Computed values

At the ωB97M-V//ωB97X-D3(BJ) level, the gas-phase protolysis GeH4 + CH3CH(CH3)OH → GeH3OCH(CH3)2 + H2 (remark: this method missed its lab check on activation energies) shows an activation enthalpy at 298 K (from separated reactants, singlet path) of 175.3 kJ/mol.

According to r2SCAN-D4//ωB97X-D3(BJ), the gas-phase protolysis Ti(N(CH3)2)2Cl2 + HI → Ti(N(CH3)2)Cl2I + HN(CH3)2 (remark: the same calculation in ωB97M-V missed its lab check on activation energies) has an activation enthalpy at 298 K (from separated reactants, singlet path) of -28.1 kJ/mol.

At the PBE0-D3(BJ)//ωB97X-D3(BJ) level, the gas-phase ligand exchange Hf(N(CH3)2)3Cp + SiH2Cl2 → Hf(N(CH3)2)2CpCl + SiH2ClN(CH3)2 (remark: not checked against measurements) shows an activation enthalpy at 298 K (from separated reactants, singlet path) of -1.6 kJ/mol.

According to PBE0-D3(BJ)//ωB97X-D3(BJ), the gas-phase protonolysis NiCl2 + CH3C(O)OH → Ni(CH3C(O)O)Cl + HCl (remark: the same calculation in ωB97M-V missed its lab check on activation energies; the saddle lies below the separated products) has an activation enthalpy at 298 K (from separated reactants, triplet path) of -38.7 kJ/mol.

At the ωB97M-V//ωB97X-D3(BJ) level, the gas-phase ligand exchange Ta((CH3)3CN)(N(CH3)2)3 + Al(CH3)3 → Ta((CH3)3CN)(N(CH3)2)2(CH3) + Al(N(CH3)2)(CH3)2 (remark: not checked against measurements; the saddle lies below the separated products) shows an activation enthalpy at 298 K (from separated reactants, singlet path) of -31.5 kJ/mol.

According to PBE0-D3(BJ)//ωB97X-D3(BJ), the gas-phase protolysis MoO(OH)3Cl + H2O → MoO(OH)4 + HCl (remark: the same calculation in ωB97M-V missed its lab check on activation energies; the saddle lies below the separated products) has an activation enthalpy at 298 K (from separated reactants, singlet path) of 1.5 kJ/mol.

At the ωB97M-V//ωB97X-D3(BJ) level, the gas-phase abstraction ScCp2Cl + SiCl3 → ScCp2 + SiCl4 (remark: this method missed its lab check on activation energies; the saddle lies below the separated products) shows an activation enthalpy at 298 K (from separated reactants, doublet path) of -53.2 kJ/mol.

According to PW6B95-D3(BJ)//ωB97X-D3(BJ), the gas-phase oxidative addition Ru(CH2CHCHCH2)(CO)2 + CH3CH2I → Ru(CH2CHCHCH2)(C2H5)I(CO)2 (remark: the same calculation in ωB97M-V missed its lab check on activation energies; backside and radical paths weren't searched) has an activation enthalpy at 298 K (from separated reactants, singlet path) of 50.5 kJ/mol.

At the CCSD(T)//PBE0-D3(BJ) level, the gas-phase reaction IrCl3 + NH3 → IrCl2(NH2) + HCl (remark: not checked against measurements; the program warned about an electronic state; a large T1 diagnostic; the products need a change of spin; the barrier from the reactants' complex may be much higher) shows an activation enthalpy at 298 K (one step, from separated reactants) of 8.8 kJ/mol.

At the PBE0-D3(BJ)//ωB97X-D3(BJ) level, the gas-phase abstraction Ni(Me-amd)2 + OH → Ni(CH3NC(CH2)NCH3)(Me-amd) + H2O (Me-amd: N,N'-dimethylacetamidinate) (remark: the same calculation in ωB97M-V missed its lab check on activation energies) shows an activation enthalpy at 298 K (from separated reactants, doublet path) of -77.4 kJ/mol.

According to PW6B95-D3(BJ)//ωB97X-D3(BJ), the gas-phase silylation reaction WO2Cl2 + SiHCl3 → WO2(SiCl3)Cl + HCl (remark: not checked against measurements) has an activation enthalpy at 298 K (from separated reactants, singlet path) of 175.9 kJ/mol.

At the r2SCAN-D4//ωB97X-D3(BJ) level, the abstraction reaction Ta(CH3)3Cl2 + GeH3 → Ta(CH3)3Cl + GeH3Cl in the gas phase (remark: the same calculation in ωB97M-V missed its lab check on activation energies; a structure keeps a stray imaginary mode; strong spin-orbit coupling is left out) shows an activation enthalpy at 298 K (from separated reactants, doublet path) of 35.2 kJ/mol.

At the PW6B95-D3(BJ)//ωB97X-D3(BJ) level, the gas-phase silylation MoO2(acac)2 + SiH2Cl2 → MoO2(SiHCl2)(acac) + Hacac (Hacac: acetylacetone (enol), acac: acetylacetonate) (remark: not checked against measurements) shows an activation enthalpy at 298 K (from separated reactants, singlet path) of 177.2 kJ/mol.

According to PW6B95-D3(BJ)//ωB97X-D3(BJ), the gas-phase ligand exchange SiH2ClCH3 + BH3 → SiH3Cl + BH2CH3 (remark: not checked against measurements) has an activation enthalpy at 298 K (from separated reactants, singlet path) of 39.9 kJ/mol.

According to PBE0-D3(BJ)//ωB97X-D3(BJ), the gas-phase protolysis Si(CH3)4 + N2H4 → Si(CH3)3(NHNH2) + CH4 (remark: the same calculation in ωB97M-V missed its lab check on activation energies) has an activation enthalpy at 298 K (from separated reactants, singlet path) of 199.9 kJ/mol.

According to ωB97M-V//ωB97X-D3(BJ), the gas-phase oxidative addition Mo(EtCp)2 + CH3OH → MoH(CH3O)(EtCp)2 (remark: this method missed its lab check on activation energies) has an activation enthalpy at 298 K (from separated reactants, singlet path) of 54.8 kJ/mol.

At the r2SCAN-D4//ωB97X-D3(BJ) level, the gas-phase ligand exchange Cu(dmap)2 + Al(CH3)2Cl → Cu(dmap)Cl + Al(dmap)(CH3)2 (dmap: 1-dimethylamino-2-propoxide) (remark: not checked against measurements; the saddle lies below the separated products) shows an activation enthalpy at 298 K (from separated reactants, doublet path) of -93.2 kJ/mol.

At the r2SCAN-D4//ωB97X-D3(BJ) level, the protonolysis reaction RuO(OH)2F2(g) + H2O(g) → RuO(OH)3F(g) + HF(g) (remark: the same calculation in ωB97M-V missed its lab check on activation energies) shows an activation enthalpy at 298 K (from separated reactants, singlet path) of 1.7 kJ/mol.

According to PBE0-D3(BJ)//ωB97X-D3(BJ), the gas-phase abstraction Ru(cod)(CO)3 + H → Ru(cyclo[CH2CH2CHCHCH2CHCHCH])(CO)3 + H2 (cod: 1,5-cyclooctadiene) (remark: the same calculation in ωB97M-V missed its lab check on activation energies) has an activation enthalpy at 298 K (from separated reactants, doublet path) of -1.8 kJ/mol.

At the ωB97M-V//ωB97X-D3(BJ) level, the gas-phase abstraction Cu(P(CH3)3)(acac) + NH2 → Cu(P(CH2)(CH3)2)(acac) + NH3 (acac: acetylacetonate) (remark: this method missed its lab check on activation energies) shows an activation enthalpy at 298 K (from separated reactants, doublet path) of -19.2 kJ/mol.

According to r2SCAN-D4//ωB97X-D3(BJ), the gas-phase abstraction Ru(acac)3 + OH → Ru(CH3C(O)CHC(CH2)O)(acac)2 + H2O (acac: acetylacetonate) (remark: the same calculation in ωB97M-V missed its lab check on activation energies) has an activation enthalpy at 298 K (from separated reactants, triplet path) of -49.4 kJ/mol.

According to PW6B95-D3(BJ)//ωB97X-D3(BJ), the ligand redistribution Sn(CH3)4(g) + Si2H6(g) → SnH(CH3)3(g) + CH3SiH2SiH3(g) (remark: not checked against measurements) has an activation enthalpy at 298 K (from separated reactants, singlet path) of 231.5 kJ/mol.

According to ωB97M-V//ωB97X-D3(BJ), the protonolysis reaction SiF3OH(g) + H2O(g) → SiF2(OH)2(g) + HF(g) (remark: this method missed its lab check on activation energies) has an activation enthalpy at 298 K (from separated reactants, singlet path) of 86.5 kJ/mol.

According to PBE0-D3(BJ)//ωB97X-D3(BJ), the gas-phase oxygen transfer TaHCp2 + N2O → TaH(O)Cp2 + N2 (remark: the same calculation in ωB97M-V missed its lab check on activation energies; strong spin-orbit coupling is left out; a far lower saddle may exist) has an activation enthalpy at 298 K (from separated reactants, singlet path) of -7.2 kJ/mol.

According to ωB97M-V//ωB97X-D3(BJ), the gas-phase protolysis WF6 + PH3 → W(PH2)F5 + HF (remark: this method missed its lab check on activation energies) has an activation enthalpy at 298 K (from separated reactants, singlet path) of 170.3 kJ/mol.

According to PW6B95-D3(BJ)//ωB97X-D3(BJ), the gas-phase protolysis Ti(OH)3I + H2O → Ti(OH)4 + HI (remark: the same calculation in ωB97M-V missed its lab check on activation energies; the saddle lies below the separated products) has an activation enthalpy at 298 K (from separated reactants, singlet path) of 14.1 kJ/mol.

At the PBE0-D3(BJ)//ωB97X-D3(BJ) level, the protonolysis reaction Ta(CH3O)I4(g) + CH3OH(g) → Ta(CH3O)2I3(g) + HI(g) (remark: the same calculation in ωB97M-V missed its lab check on activation energies) shows an activation enthalpy at 298 K (from separated reactants, singlet path) of -10.4 kJ/mol.

According to PBE0-D3(BJ)//ωB97X-D3(BJ), the ligand redistribution AlH(CH3)Cl(g) + SiH4(g) → AlH2Cl(g) + SiH3CH3(g) (remark: not checked against measurements) has an activation enthalpy at 298 K (from separated reactants, singlet path) of 84.6 kJ/mol.

According to ωB97M-V//ωB97X-D3(BJ), the protonolysis reaction TaHBr4(g) + H2(g) → TaH2Br3(g) + HBr(g) (remark: this method missed its lab check on activation energies) has an activation enthalpy at 298 K (from separated reactants, singlet path) of 125.2 kJ/mol.

According to PBE0-D3(BJ)//ωB97X-D3(BJ), the gas-phase protolysis Al(CH3)(OH)2 + H2O → Al(OH)3 + CH4 (remark: the same calculation in ωB97M-V missed its lab check on activation energies) has an activation enthalpy at 298 K (from separated reactants, singlet path) of -11.7 kJ/mol.

According to PBE0-D3(BJ)//ωB97X-D3(BJ), the gas-phase ligand exchange via proton transfer IrCl3 + (CH3)3CNH2 → Ir((CH3)3CNH)Cl2 + HCl (remark: the same calculation in ωB97M-V missed its lab check on activation energies; strong spin-orbit coupling is left out) has an activation enthalpy at 298 K (from separated reactants, singlet path) of -5.7 kJ/mol.

At the PBE0-D3(BJ)//ωB97X-D3(BJ) level, the ligand redistribution NbH3F2(g) + SiH4(g) → NbH4F(g) + SiH3F(g) (remark: not checked against measurements; the saddle lies below the separated products) shows an activation enthalpy at 298 K (from separated reactants, singlet path) of 81.2 kJ/mol.